Calculated properties

r2SCAN with HSE06's shift predicts that (B2O3)0.468(SiO2)0.29(Y2O3)0.145(ZnO)0.097 glass (remark: a learned potential made the glass) has a calculated Tauc gap of 6.53 eV and a n at 633 nm of 1.631.
r2SCAN+rVV10 gives Ga27Ge18Se55 glass (remark: a learned potential made the glass) a ρ of 4.790 g cm⁻³, a Young's modulus (Y) of 33.7 GPa, an average number of nearest neighbors per atom of 3.15, a mean bond length ⟨d⟩ of 2.485 Å and a formation energy of -0.422 eV/atom.
r²SCAN predicts that non-crystalline Zr50Ti11B39 (remark: a learned potential made the glass) has a ρ of 5.852 g cm⁻³, a mean bond length ⟨d⟩ of 2.785 Å and a formation energy of -0.319 eV/atom.
r2SCAN with HSE06's shift gives (SiO2)0.742(Y2O3)0.132(Al2O3)0.063(B2O3)0.063 glass (remark: a learned potential made the glass) a calculated Tauc gap of 6.65 eV and a n at 633 nm of 1.615.
a learned potential gives amorphous Si59.5Al40.5 oxynitride with 40% N a ρ of 2.778 g cm⁻³, an atomic density (N) of 82.91 atoms/nm³ and a mean cation coordination number of 4.103.
r²SCAN gives (ZnO)0.567(Al2O3)0.111(SiO2)0.211(SnO2)0.111 glass (remark: a learned potential made the glass) a static dielectric constant of 9.28.
r2SCAN with HSE06's shift gives Ga9Sb38Te53 glass (remark: a learned potential made the glass) a n at 1550 nm of 4.848.
r²SCAN predicts that Hf0.56Lu0.44O0.712N0.712 glass (remark: a learned potential made the glass) has a static dielectric constant of 21.6.
r²SCAN gives non-crystalline Co85Sc15 (remark: a learned potential made the glass) a ρ of 7.594 g cm⁻³, an average number of nearest neighbors per atom of 12.5, a mean bond length ⟨d⟩ of 2.607 Å and a formation energy of -0.0177 eV/atom.
r2SCAN with HSE06's shift gives (Bi2O3)0.5(Ta2O5)0.5 glass (remark: a learned potential made the glass) a calculated Tauc gap of 4.03 eV.
r2SCAN with HSE06's shift predicts that amorphous Ge28Sb22S50 (remark: a learned potential made the glass; this method failed a lab check: Tauc gap, between like materials) has a calculated Tauc gap of 0.977 eV.
r²SCAN gives non-crystalline Fe51Co34B15 (remark: a learned potential made the glass) a ρ of 7.810 g cm⁻³, an average number of nearest neighbors per atom of 12.3, a mean bond length ⟨d⟩ of 2.482 Å and a formation energy of 0.0293 eV/atom.
r2SCAN with HSE06's shift gives (ZnO)0.68(SnO2)0.2(HfO2)0.12 glass (remark: a learned potential made the glass) a n at 633 nm of 2.056.
r2SCAN with HSE06's shift gives (SiO2)0.667(B2O3)0.147(Y2O3)0.12(Al2O3)0.067 glass (remark: a learned potential made the glass) a calculated Tauc gap of 6.62 eV and a n at 633 nm of 1.585.
r2SCAN+rVV10 gives Si50Te50 glass (at.%) (remark: a learned potential made the glass) a ρ of 4.091 g cm⁻³, a Young's modulus (Y) of 28.8 GPa, an average number of nearest neighbors per atom of 3.02, a mean bond length ⟨d⟩ of 2.486 Å and a formation energy of 0.0681 eV/atom.
a learned potential gives Ga11.5As24Sb22Se42.5 glass a ρ of 5.080 g cm⁻³, an atomic density (N) of 35.43 atoms/nm³ and an average number of nearest neighbors per atom of 2.934.
r²SCAN predicts that Si0.91Mg0.09O0.424N0.99 glass (remark: a learned potential made the glass) has a static dielectric constant of 8.36.
r2SCAN with HSE06's shift predicts that Si84C16 glass (at.%, mass density 2.224 g cm⁻³) (remark: a learned potential made the glass; this method failed a lab check: refractive index) has a n at 633 nm of 3.887.
r2SCAN with HSE06's shift gives B28C72 glass (mass density 2.901 g cm⁻³) (remark: a learned potential made the glass; this method failed a lab check: refractive index) a n at 633 nm of 2.989.
r2SCAN+rVV10 gives (Ta2O5)0.459(La2O3)0.342(HfO2)0.198 glass (remark: a learned potential made the glass) a ρ of 7.373 g cm⁻³, a Young's modulus (Y) of 83.0 GPa, a mean cation coordination number of 6.42, a mean bond length ⟨d⟩ of 2.219 Å and a formation energy of -3.41 eV/atom.
r2SCAN with HSE06's shift predicts that amorphous Ge37As22Sb11Te30 (remark: a learned potential made the glass; this method failed a lab check: Tauc gap, between like materials) has a calculated Tauc gap of 0.358 eV.
r2SCAN with HSE06's shift gives Ge16Sb20Te64 glass (remark: a learned potential made the glass; this method failed a lab check: Tauc gap, between like materials) a calculated Tauc gap of 0.468 eV.
r2SCAN with HSE06's shift gives (SiO2)0.837(B2O3)0.163 glass (remark: a learned potential made the glass) a calculated Tauc gap of 8.07 eV and a n at 633 nm of 1.469.
r2SCAN with HSE06's shift predicts that (La2O3)0.333(PbO)0.52(HfO2)0.147 glass (remark: a learned potential made the glass) has a calculated Tauc gap of 3.17 eV and a n at 633 nm of 2.227.
r2SCAN with HSE06's shift gives Sb33Se67 glass (remark: a learned potential made the glass; this method failed a lab check: Tauc gap, between like materials) a calculated Tauc gap of 1.28 eV.
r2SCAN+rVV10 predicts that Ge28Sb42Se30 glass (remark: a learned potential made the glass) has a ρ of 5.481 g cm⁻³, a Young's modulus (Y) of 34.5 GPa, an average number of nearest neighbors per atom of 3.07, a mean bond length ⟨d⟩ of 2.655 Å and a formation energy of -0.00562 eV/atom.
r2SCAN+rVV10 gives amorphous Ga24Ge5Te42Se29 (remark: a learned potential made the glass) a ρ of 5.146 g cm⁻³, a Young's modulus (Y) of 23.9 GPa, an average number of nearest neighbors per atom of 2.86, a mean bond length ⟨d⟩ of 2.578 Å and a formation energy of -0.275 eV/atom.
r2SCAN+rVV10 gives Si0.72Y0.23Al0.05O0.873N0.658 glass (remark: a learned potential made the glass) a ρ of 3.431 g cm⁻³, a Young's modulus (Y) of 135 GPa, a mean cation coordination number of 4.56, a mean bond length ⟨d⟩ of 1.916 Å and a formation energy of -2.30 eV/atom.
r²SCAN predicts that Si0.58Y0.37Al0.05O1.415N0.25 glass (remark: a learned potential made the glass) has a static dielectric constant of 9.53.
r²SCAN predicts that non-crystalline Ca68Zr20Mg12 (remark: a learned potential made the glass) has a ρ of 2.180 g cm⁻³, an average number of nearest neighbors per atom of 12.2, a mean bond length ⟨d⟩ of 3.715 Å and a formation energy of 0.136 eV/atom.
r²SCAN gives (La2O3)0.333(SiO2)0.373(PbO)0.293 glass (remark: a learned potential made the glass) a static dielectric constant of 17.9.
r2SCAN with HSE06's shift predicts that (ZrO2)0.526(TiO2)0.421(Bi2O3)0.053 glass (remark: a learned potential made the glass) has a calculated Tauc gap of 4.19 eV and a n at 633 nm of 2.292.